SrZr8Nb7C16 (P-1) by r2SCAN => crystal density 6.91 g/cc, energy relative to competing phases 123 meV per atom, E_coh per atom 7.38 eV atom⁻¹, electronic density of states at the Fermi level N(EF) 0.26 per eV per atom
cubic Laves phase SrPd2(100) surface by r2SCAN => surface formation energy 1.06 J/m²
Ag2MgSnSe4 (silver magnesium tin selenide) (#121) by an optimally tuned hybrid (PBE-based, with a spin-orbit correction) => calculated energy difference ΔEg between the smallest direct and fundamental band gaps using the optimally tuned (OT) hybrid 0.00 eV
intermetallic CuZn3 (#156) by r2SCAN => ΔEf -0.06 eV atom⁻¹; vs experiment: CuZn3 (phase not stated): formation enthalpy = -33.5 kJ/mol (298 K)
Zr4CuN2 (zirconium copper nitride) (#139) by r2SCAN => B0 171 GPa
Ca8Al8O19 (calcium aluminum oxide) (#8) by HSE06 => crystal density 3.45 g/cc, energy relative to competing phases 53 meV per atom
ordered Hf0.5Zr2.5Si2(121) surface (#83) by r2SCAN => workfunction 3.72 eV
Mn3Al2Ge (manganese aluminum germanide) (#65), (131) slab by r2SCAN (remark: on (131), next to Mn) => dissociative adsorption barrier of gas-phase CH4 (r2SCAN) 1.175 eV, CH4 dissociation TS energy (r2SCAN) 1.18 eV